Computed values

When a dangling bond on a Ge atom bonded to three O, with F added, near the interface of GeO2 on Ge(001) (distance from interface 2 into the amorphous GeO2: 3.6 Å) is calculated with HSE06 (remark: one site in one model; shallow levels aren't counted; a lower structure may be missing), the stable charge across the gap of Ge is 0.00 e.